DFT results

MoF6/Ge(100) adsorption system, bare p(2×2) substrate with buckled dimers, coverage 0.78 per nm², intact by r2SCAN+rVV10 (remark: partly dissociated, with a bond stretched by over 18%; the gap nearly closes, so it's sensitive to the cell and method) => shortest bond from adsorbate F to surface Ge 1.86 Å, largest change in Mo-F bond length on adsorption 0.365 Å